Calculations on CaCd2O3 [Cmmm, no. 65] with PBEsol (remark: without LO-TO splitting) yield a highest zone-center phonon of 627 cm⁻¹.
Calculations on NaSe2Tm [R-3m, no. 166] with PBEsol yield a volume of 24.6 Å³ per atom.
Calculations on TeZr3 [I-4, no. 82] with WC yield a density of states within about 0.4 eV of the Fermi level of 0.831 states/eV per atom.
With r²SCAN+D3(BJ), we obtain for C2H10BN [P2_1/c, no. 14] (at 3 GPa) (remark: doubtful: two programs disagree under rVV10) a hole mass (harmonic mean over directions) of 2.982 m_e.
Calculations on C3H3BrN2Se3 [P2_1/m, no. 11] with MACE-MPA-0+D3(BJ) (machine-learned potential) (remark: doubtful: it relaxed to a cell whose proportions differ from the given one's by over 8%) yield a volume of 17.6 Å³ per atom.
With PBEsol, we obtain for CdGaIrNi [F-43m, no. 216] a density of states within about 0.2 eV of the Fermi level of 0.501 states/eV per atom, a mean Fermi velocity of 5.026 10⁵ m/s, an elastic constant C11 of 174.4 GPa, an elastic constant C12 of 193.6 GPa and an elastic constant C44 of 48.79 GPa.
With PBEsol, we obtain for AlPu3 [P4mm, no. 99] (+1.2% biaxial strain in the (001) plane) a lattice constant a of 4.616 Å, a lattice constant c of 3.678 Å, a density of 16.09 g/cm³, a mean distance to the nearest neighbour of 2.639 Å, a shortest distance from Al to its first shell of neighbours of 2.915 Å and a longest distance from Al to its first shell of neighbours of 3.339 Å. In experiments on unstrained AlPu3 (SrPb3 type, P4/mmm), the density is 13.45 g/cm³ (X-ray diffraction).
Calculations on Hf8Co3Cu [C222] with r²SCAN-L yield a calculated band gap of 0.00 eV.
With PET-MAD-S 1.6 (machine-learned potential), we obtain for Ba4SiCl4 [C2/m] a lowest optical phonon at the zone centre (negative if imaginary) of 41.86 cm⁻¹.
Calculations on Ag2S2SeSi [Imm2, no. 44] with PBEsol yield a density of 4.911 g/cm³, a mean distance to the nearest neighbour of 2.274 Å, a lattice constant a of 3.805 Å, a lattice constant b of 11.56 Å, a lattice constant c of 5.948 Å and a mean distance from the Ag site to its 4 nearest neighbours of 2.522 Å.
With HSE06, we obtain for Co3MoSi5 [I-4m2, no. 119] a volume of 12.9 Å³ per atom.
With r2SCAN, we obtain for Pd2B [Pnnm] (+2.25% biaxial strain in the (001) plane, other dimensions held) a density of states within about 0.2 eV of the Fermi level of 0.284 states/eV per atom, an energy relative to the unstrained cell of 15.03 meV/atom and a mean in-plane stress, positive in tension of 7.942 GPa.
Calculations on O3SrTl [Pm-3m, no. 221] (on the lattice of BaTlO3) with r2SCAN yield a calculated band gap of 0.00 eV.
Calculations on Cu2InMnSe4 [I-42m, no. 121] with PBEsol yield a density of states within about 0.2 eV of the Fermi level of 0.308 states/eV per atom, a spin polarisation near the Fermi level of 99.22 % and a largest spin moment on one atom of 3.719 μB.
Calculations on B2C2Lu [P4/mbm, no. 127] (+1.5% shear strain between [110] and [001]) with r2SCAN yield a density of states within about 0.2 eV of the Fermi level of 0.159 states/eV per atom, an energy relative to the unstrained cell of 0.549 meV/atom and a shear stress of 1.239 GPa.
With SevenNet-l3i5 (machine-learned potential), we obtain for ScNb4Fe5 [P4/mmm] a volume of 14.7 Å³ per atom.